ordered Hg0.5Zn0.5Te [No. 160] / GGA-PBEsol / cell volume per atom 31.1 Å3/atom